Simulation summary

## half-Heusler ZrPtSn
HSEsol results
magnetic moment: 0.00 Bohr magnetons per atom

## monoclinic Sr2RuTaO6(31-1) (C2/m, No. 12)
DFT-r2SCAN results
work function φ: 4.23 eV

## monoclinic Ag2CuTiO4 (P2/m, No. 10)
r2SCAN+U results
K0: 130 GPa

## Bi3Mo2SbO12 (P1)
DFT-r2SCAN results
lattice thermal conductivity along the a axis at 300 K from the Boltzmann transport equation with r2SCAN: 1.62 W m-1 K-1
component of the lattice thermal conductivity tensor along b at 300 K (DFT-r2SCAN, BTE): 1.74 W m-1 K-1
lattice thermal conductivity along the c axis at 300 K (BTE, r2SCAN): 1.19 W m-1 K-1
phonon MFP at 50% of cumulative κL at 300 K from the Boltzmann transport equation with r2SCAN: 2.2 nm
mean κ_lat at 300 K with no phonon–isotope scattering (r2SCAN phonon BTE): 1.48 W m-1 K-1
τ_4ph⁻¹/τ_tot⁻¹ for heat-carrying modes (r2SCAN-BTE, T = 300 K): 16.7 %

## monoclinic Nd2(SO4)3 (C2/c, No. 15)
r2SCAN with the gap of HSE06, with independent particles results
extinction coefficient k of the film at 193 nm: 0.00
film RI at 193 nm: 1.85

## tetragonal TiSn2O6 (P4_2/mnm, No. 136)
DFT-r2SCAN results
density ρ: 6.10 g/cm³
E_hull (compound itself excluded from the hull): 33 meV per atom
E_coh: 5.46 eV per atom

## rhombohedral Ti3N2(11-20) (R-3c, No. 167)
DFT-PBEsol results
surface energy per unit area: 2.85 J m-2

## BiThTe (P4/nmm), (101) surface
r2SCAN+rVV10 results
work function φ: 4.06 eV

## tetragonal Cu8In (I4/mmm, No. 139)
DFT-r2SCAN results
magnetic moment: 0.00 Bohr magnetons per atom

## monoclinic SrSn3Se4 (Pm, No. 6)
HSEsol results
calculated energy gap: 0.80 eV

## rhombohedral Zn3InGaO6 (R3m, No. 160)
DFT-r2SCAN results
ΔEf: -1.79 eV per atom

## monoclinic Na3Sn4S8 (C2/m, No. 12)
r2SCAN+rVV10 results
ΔEf: -0.78 eV per atom